We ran PBEsol on the Pt(Si)× defect (site 1 of 3) in tetragonal Y2CrPt3Si4 in No. 115 (simulation box of 30 atoms) and found that its density of states within about 0.4 eV of the Fermi level is 0.489 states/eV per atom, its spin polarisation near the Fermi level is -7.11 %, its net spin moment of the cell is 6.628 μB and its largest spin moment on one atom is 2.106 μB.
When the Pb(Ga) defect in tetragonal Ga4NPAs2 in No. 121 (substituted fraction x = 1/16) is calculated with HSE06 (remark: doubtful: it includes the strain energy of another functional's geometry), the substitution energy is 2.42 eV.
We ran HSE06 on the (100) surface of V7Pt in I4/mmm (10.5 Å film) (remark: doubtful: it includes the strain energy of another functional's geometry) and found that its surface energy is 2.92 J/m².
When FePtCu in Imm2 is calculated with SOGGA, the density of states within about 0.4 eV of the Fermi level is 0.637 states/eV per atom, the spin polarisation near the Fermi level is -46.78 % and the largest spin moment on one atom is 2.940 μB.
When a (10-10)-oriented film of Y3PSe2 (~14 Å thick ({211} of the parent cubic lattice), outermost Y replaced by La) is calculated with MS-B86bl, the density of states within about 0.2 eV of the Fermi level is 0.376 states/eV per atom.
We ran PBEsol on the V(Fe)× defect (6-fold site) in rhombohedral FeCo2 in No. 160 (Fe-rich limit, 24-atom supercell) and found that its formation energy is 0.27 eV.
We ran PBEsol on the Ga(i)× defect in tetragonal ordered Ga0.75Al0.25Sb in No. 115 (32-atom host supercell, chemical potentials taken from the elemental phases) and found that its formation energy is 1.48 eV.
When monoclinic Cs5KH4F2 in No. 12 is calculated with PBEsol, the longitudinal speed of sound in a polycrystal is 2.604 km/s, the transverse speed of sound in a polycrystal is 1.544 km/s and the elastic Debye temperature is 168.5 K.
We ran TPSSh on Re substituting for Si in 2H-SiC in P63mc (1 in 36) and found that its calculated widest gap near the Fermi level is 0.896 eV, its calculated gap between filled and empty levels is 0.000 eV, its net spin moment of the cell is 1 μB and its largest spin moment on one atom is 0.821 μB. Experiment gives undoped SiC (2H, P63mc) a band gap of 3.3 eV.
We ran optB88-vdW on the Mg(W) defect in hexagonal WRh3 in No. 194 (substituted fraction x = 1/6) and found that its density of states within about 0.4 eV of the Fermi level is 0.724 states/eV per atom.
When a (010)-oriented orthorhombic TbSeO3Cl surface in No. 62 (3.5 Å thick layer) is calculated with r2SCAN, the calculated band gap is 1.37 eV.
When orthorhombic silver gallium telluride in No. 31 is calculated with r2SCAN, the density of states within about 0.4 eV of the Fermi level is 0.100 states/eV per atom.
When Ta substituting for V in alpha-V2O5 in Pmmn (1 in 8) is calculated with PBEsol, the substitution energy is -1.38 eV.
When the Pt(Ni) defect in rhombohedral Ca2Rh3Ni in No. 166 (substituted fraction x = 1/4) is calculated with r2SCAN, the density of states within about 0.4 eV of the Fermi level is 0.829 states/eV per atom.
We ran PBEsol on the Ge(Mg)× defect in tetragonal MgLa2Ge2 in No. 127 (30-atom host supercell, chemical potentials taken from the elemental phases) and found that its formation energy is 0.15 eV.
When monoclinic KRuPb2O6 in No. 14 is calculated with MACE-MPA-0 (machine-learned potential) (remark: doubtful), the volume is 15.6 Å³ per atom.
When a (110)-oriented tetragonal MnCo2Ga3 surface in No. 123 (7.8 Å thick layer) is calculated with PBEsol, the surface energy is 1.79 J/m².
When the Ag(Si) defect in monoclinic lutetium pyrosilicate in No. 12 (substituted fraction x = 1/6) is calculated with r²SCAN+D3(BJ), the net spin moment of the cell is 1 μB and the largest spin moment on one atom is 0.507 μB.
When a (110)-oriented cubic ZrNH surface in No. 216 (5.3 Å thick layer) is calculated with HISS, the calculated band gap is 2.44 eV.
We ran optB88-vdW on the Ti(Ta)× defect in rhombohedral TiTaCo3Cu in No. 160 (24-atom host supercell, chemical potentials taken from the elemental phases) (remark: doubtful: it includes the strain energy of another functional's geometry) and found that its formation energy is -0.31 eV.
When tetragonal Ag4Cl2IBr in No. 82 is calculated with GFN1-xTB (tight binding), the bulk modulus is 39 GPa.
When a neutral Te interstitial in La5Zn2Te in I4/mcm (32-atom cell) is calculated with r2SCAN, the density of states within about 0.4 eV of the Fermi level is 0.941 states/eV per atom.
We ran HSEsol on a (100)-oriented tetragonal Cd2Hg2ZnS5 surface in No. 119 (6.1 Å thick layer) and found that its calculated band gap is 2.17 eV.
We ran rVV10 on a 2D slab of monoclinic Hf2VS4Te2 in No. 12 (2-layer slab) and found that its work function is 5.53 eV.